Computed values

According to HSE06 hybrid DFT, the point defect Ni(Hf) in monoclinic hafnium dioxide (remark: less sure for a partly filled d or f shell; a charge may not be stable; the host's gap may be too narrow; this method missed its lab check) has a charge-state transition level (2-/3-) referenced to the VBM of 5.43 eV and a charge-state transition level (2-/3-) under the CBM of 0.25 eV.
According to r²SCAN with HSE06 band edges, the point defect Mn(i) in magnesia (MgO) (remark: a lower state may be missing; less sure for a partly filled d or f shell; an unsure finite-size correction; the host's gap may be too narrow) has a charge-state transition level (3+/2+) referenced to the VBM of 2.04 eV and a charge-state transition level (3+/2+) under the CBM of 4.50 eV.
According to G0W0 from r²SCAN + r²SCAN relaxation energies, the point defect B(W) in tungstic oxide (WO3) (space group P21/c, No. 14) (remark: the host's gap is unsure; the carriers probably lie mostly on the host's atoms; a doubtful quasiparticle; not converged with the cell's size; not checked against measurements) has a charge-state transition level (3+/2+) referenced to the VBM of 0.17 eV.
According to HSE06 hybrid DFT, the (Si(N) + V(N)) complex in β-trisilicon tetranitride (on the N site with 3 Si neighbours at a mean 1.73 Å and the N site with 3 Si neighbours at a mean 1.74 Å, net spin 0 μB at charge 0 and 1 μB at charge -1, in a metastable form at charge -1) (remark: one charge is never the lowest (negative U)) has an acceptor ionization energy (0/-) of 3.75 eV and a charge-state transition level (0/-) under the CBM of 2.02 eV.
At the DD-r²SCAN level, the point defect Hg(Ga) in indium gallium zinc oxide (InGaZnO4) (space group P2/m, No. 10) (with its cations ordered, net spin 0 μB at charge +1 and 1 μB at charge 0) shows a charge-state transition level (+/0) referenced to the VBM of 0.79 eV and a donor ionization energy (+/0) of 3.30 eV.
At the dielectric-dependent range-separated hybrid r²SCAN level, Hf on W's site in free-standing monolayer 2H-WS2 (remark: depends on the cell's size; such values missed their lab check) shows a charge-state transition level (+/0) referenced to the VBM of 0.23 eV, a donor ionization energy (+/0) of 2.70 eV and an ε(+1/0) − E_vac of -6.20 eV.
According to r²SCAN with HSE06 band edges + a hydrogenic model with r²SCAN's band mass, the point defect Al(i) in indium(III) nitride (InN) (remark: an unsure finite-size correction; a lower state may be missing; this method missed its lab check) has a charge-state transition level (3+/2+) referenced to the VBM of 0.63 eV, a charge-state transition level (3+/2+) under the CBM of 0.05 eV, a charge-state transition level (2+/+) referenced to the VBM of 0.66 eV, a charge-state transition level (2+/+) under the CBM of 0.02 eV, a charge-state transition level (+/0) referenced to the VBM of 0.67 eV and a donor ionization energy (+/0) of 0.01 eV.
According to r²SCAN+rVV10+SOC, P on Se's site in free-standing monolayer 1T-HfSe2 (remark: depends on the cell's size; one charge is never the lowest in HSE06 (negative U); such values missed their lab check) has a charge-state transition level (+/0) referenced to the VBM of -0.70 eV, a donor ionization energy (+/0) of 1.48 eV and an ε(+1/0) − E_vac of -6.42 eV.
At the r²SCAN+rVV10 level, a vacancy of S in free-standing monolayer WSSe (Janus 2H) (remark: such values missed their lab check) shows an acceptor ionization energy (0/-) of 1.75 eV, a charge-state transition level (0/-) under the CBM of 0.10 eV and an ε(0/-1) − E_vac of -3.91 eV.
According to r²SCAN with HSE06 band edges, the point defect Cr(Nb) in ferroelectric LN (space group R3c, No. 161) (remark: less sure for a partly filled d or f shell; a charge may not be stable; the host's gap is unsure; this method missed its lab check) has a charge-state transition level (+/0) referenced to the VBM of 2.37 eV, a donor ionization energy (+/0) of 2.66 eV, an acceptor ionization energy (0/-) of 2.50 eV, a charge-state transition level (0/-) under the CBM of 2.53 eV, a charge-state transition level (-/2-) referenced to the VBM of 2.68 eV and a charge-state transition level (-/2-) under the CBM of 2.35 eV.
At the HSE06 hybrid DFT level, O interstitial in an amorphous In-Ga mixed oxide (In:Ga = 3:1 by moles of metal) (at a site where it rests at charge 0 as a peroxide ion, with O bonded to Ga at 1.90 Å, In at 2.24 Å, In at 2.45 Å, and O bonded to In at 2.18 Å, In at 2.28 Å) (remark: a learned potential made the glass; not checked against measurements, and a related check on crystals missed; one site in one model) shows a charge-state transition level (0/2-) referenced to the VBM of 1.72 eV.
At the DD-r²SCAN level, Se on Si's site next to a vacancy of Si in diamond cubic Si (space group Fd-3m) (net spin 1 μB at charge +1 and 2 μB at charge 0) (remark: the spin is unsure) shows a charge-state transition level (+/0) referenced to the VBM of 0.50 eV and a donor ionization energy (+/0) of 0.65 eV.
At the HSE06 hybrid DFT level, Si on Sb's site in orthorhombic Sb2Se3 (space group Pnma) (on the 4c site with 5 Se neighbours at a mean 2.84 Å) (remark: a lower state may be missing; not checked against measurements) shows a charge-state transition level (+/-) referenced to the VBM of 1.04 eV and a charge-state transition level (+/-) under the CBM of 0.42 eV.
According to rev-vdW-DF2, B_Sn point defect in suspended monolayer 1T-SnS2 (remark: the same atoms are lower as another defect; such values missed their lab check) has a charge-state transition level (2+/+) referenced to the VBM of -0.35 eV, a charge-state transition level (2+/+) under the CBM of 1.83 eV and an ε(+2/+1) − E_vac of -7.29 eV.
At the r2SCAN meta-GGA level, S on O's site in α-Al2O3 (space group R-3c) (net spin 1 μB at charge +3 and 0 μB at charge +2, in a metastable form at charge +2) (remark: it has rearranged away from the named sites; one charge is never the lowest (negative U); this method missed its lab check) shows a charge-state transition level (3+/2+) referenced to the VBM of 1.03 eV and a charge-state transition level (3+/2+) under the CBM of 6.12 eV.
At the DD-r²SCAN level, the point defect V(F) in calcium difluoride (CaF2) (space group Fm-3m, No. 225) (in its lowest form at each charge) (remark: not checked against measurements) shows an acceptor ionization energy (0/-) of 11.14 eV, a pressure coefficient of the energy separation from the VBM up to the (0/-1) level of 49 meV/GPa and a ∂(E_CBM − ε(0/-1))/∂P of 22 meV/GPa.
At the r²SCAN+rVV10+SOC level, free-standing 2H-MoSe2 monolayer with an Cr interstitial inside the layer (remark: the same atoms are lower as another defect; such values missed their lab check) shows a charge-state transition level (2+/+) referenced to the VBM of -0.33 eV, a charge-state transition level (2+/+) under the CBM of 1.79 eV, an ε(+2/+1) − E_vac of -5.81 eV, a charge-state transition level (+/0) referenced to the VBM of 0.54 eV, a donor ionization energy (+/0) of 0.93 eV and an ε(+1/0) − E_vac of -4.94 eV.
At the G0W0 from r²SCAN + r²SCAN+rVV10 relaxation energies level, Ru on W's site in 2H-WSe2 (space group P63/mmc) (remark: less sure for a partly filled d or f shell; not converged with the cell's size; not checked against measurements) shows a charge-state transition level (+/0) referenced to the VBM of 0.59 eV.
According to HSE06 hybrid DFT, the point defect Ge(Zr) in monoclinic zirconium oxide (in its lowest form at each charge) (remark: not checked against measurements) has a charge-state transition level (0/2-) referenced to the VBM of 3.81 eV, a pressure coefficient of the energy separation from the VBM up to the (0/-2) level of 39 meV/GPa and a ∂(E_CBM − ε(0/-2))/∂P of -43 meV/GPa.
At the r²SCAN with HSE06 band edges level, the point defect Ag(Sn) in rutile stannic oxide (remark: less sure for a partly filled d or f shell; the host's gap may be too narrow) shows a charge-state transition level (+/0) referenced to the VBM of 1.21 eV, a donor ionization energy (+/0) of 1.65 eV, an acceptor ionization energy (0/-) of 1.82 eV and a charge-state transition level (0/-) under the CBM of 1.04 eV.
According to r²SCAN with HSE06 band edges, P on Li's site in ferroelectric LiTaO3 (space group R3c) (remark: the host's gap is unsure) has a charge-state transition level (4+/2+) referenced to the VBM of 3.46 eV and a charge-state transition level (4+/2+) under the CBM of 1.98 eV.
According to r²SCAN with HSE06 band edges + a hydrogenic model with r²SCAN's band mass, the point defect Re(Ge) in zinc-blende Ge0.5Si0.5 (remark: spin-orbit coupling matters here, and is left out; less sure for a partly filled d or f shell) has an acceptor ionization energy (0/-) of 0.03 eV and a charge-state transition level (0/-) under the CBM of 1.06 eV.
According to DD-RSH-CAM, the point defect Ir(Al) in aluminium arsenide (AlAs) (remark: spin-orbit coupling matters here, and is left out; less sure for a partly filled d or f shell) has a charge-state transition level (+/0) referenced to the VBM of 0.74 eV, a donor ionization energy (+/0) of 1.49 eV, an acceptor ionization energy (0/-) of 1.53 eV and a charge-state transition level (0/-) under the CBM of 0.71 eV.
According to HSE06 hybrid DFT, the (C(Ge) + V(Ge)) complex in germanium (Ge) (net spin 1 μB at charge -1 and 2 μB at charge -2) (remark: the spin is unsure; depends on the cell's size) has a charge-state transition level (-/2-) referenced to the VBM of 0.43 eV and a charge-state transition level (-/2-) under the CBM of 0.36 eV.